Simulation summary

tetragonal Ca₂MgCu₃As₄ [P4̄m2, tetragonal] / r2SCAN meta-GGA / volume per atom 19 Å3/atom
TlAcSe2 [R-3m] / r2SCAN+rVV10 / Tl 6s electron count per atom (filled states) 1.9 / Tl 6s-band center vs. VBM (occupied states) -4.34 eV / Tl 6p electron count per atom (filled states) 0.9 / Ac 6d electron count per atom (filled states) 1.8 / Ac 5f electron count per atom (filled states) 0.4 / Ac 5f-band center vs. VBM (occupied states) -2.66 eV
LaPt2Ge2 [P4/nmm] / r2SCAN meta-GGA / NN Pt–Ge separation 2.50 Å / NN La–Ge separation 3.29 Å
EuVSiO5 [P-1] / r2SCAN+U / magnetic moment 0.0 μ_B/atom